CaAl2HfO6 [R32], at 10 GPa
functional: CHGNet 0.3.0+D3(BJ) (machine-learned potential)
V/N: 9.4 A^3/atom

Ga2AlAs3 [I-4m2]
functional: DFT-PBEsol
V/N: 23.1 A^3/atom

NbSi₇C₈ [P3m1], +1.5% (0001) biaxial strain
functional: DFT-PBEsol
V/N: 11.1 A^3/atom

ZrNi₆Si₆ [P6/mmm], uniaxial strain ε = -0.75% along [0001]
functional: GFN1-xTB (tight binding)
V/N: 14.2 A^3/atom